Computed values

crystal  symmetry  method  computed band gap [eV]
KIF6  R-3, No. 148  vdW-DF-cx  4.00